At the TPSSh level, InGa2NAsP [Cm] (remark: doubtful: it includes the strain energy of another functional's geometry) shows an energy relative to the Pm order with 67% unlike pairs of 3.888 meV/atom.